At the PBEsol level, silicon-site iron in 4H-SiC in P6$_{3}$mc, hexagonal (4H polytype, hexagonal silicon site, q = -1, 5 unpaired spins) shows a separation between the iron atom and each of its 4 nearest carbon atoms of 1.98 angstrom and a force constant k of the Fe–C stretch (4 nearest C atoms) of 8.5 eV/Å².